Within DFT (r2SCAN), (0001) cleavage through a layer of substitutional Al on Ru sites in Ru in P6₃/mmc (3.95 Al per nm² or 1 per 4 primitive cells of the plane, neutral cell, cut between atomic planes 2.13 Å apart) (remark: not checked against measurements) is found to have a change in the rigid work of separation per Al atom (from the pure crystal's) of -0.93 eV, a peak traction (in rigid separation) of 36.2 GPa and a relative change in the peak traction (from the pure crystal's) of -8.6 %.
Within PBEsol on rescaled r2SCAN geometries, (111) cleavage through a layer of substitutional Al on Rh sites in Rh in Fm3̄m (4.0 Al per nm² or 1 per 4 primitive cells of the plane, neutral cell, cut between atomic planes 2.19 Å apart) (remark: not checked against measurements) is found to have a change in the rigid work of separation per Al atom (from the pure crystal's) of -0.15 eV, a peak traction (in rigid separation, estimated at r2SCAN's peak opening) of 36.4 GPa and a relative change in the peak traction (from the pure crystal's, estimated at r2SCAN's peak opening) of -3.8 %.